First-principles data

When Tl2MnI4 (space group Cmmm) is calculated with r2SCAN+U (remark: the magnetic order is undecided), the net magnetization is 0.00 μB per atom.